ωB97M-V//r2SCAN+rVV10 run on amorphous SiO₂ surface with an OH density of 4.1 nm⁻², reaction MeSH → SMe* + H* (by S-H scission, opening one of the surface's Si-O bonds; MeSH = methanethiol), slab cell with a surface area of 1.45 nm² (remark: r2SCAN+rVV10 missed its lab check on barriers; a lower path may exist; one patch of a glass that a learned potential made; the slab has a lower form) finished: activation barrier (from the adsorbed state) = 1.93 eV, transition-state energy (relative to the separated reactants) = 1.28 eV
r2SCAN+rVV10 run on 2×1 reconstruction of the clean Si(001) surface, reaction InCl3(g) → InCl2* + Cl* (dissociative adsorption; the two halves go to neighbouring atoms of two dimers in one row) at whichever two nearby dimer atoms give the lowest path (bare Si and bare Si), lateral cell area of 2.36 nm² (remark: this method missed its lab check on barriers; a barrierless path may exist; a higher saddle may lie on the way; a lower path may exist; a spin crossing wasn't calculated; a state with two lone dangling bonds may have a lower, spin-polarized form; other bonds change too; the path was followed in a higher electronic state; the saddle covers only a later part of the step; the saddle may be that of another motion) finished: activation barrier (from the start of the path) = 0.04 eV, transition-state energy (relative to the separated reactants) = -3.05 eV, reverse barrier = 0.74 eV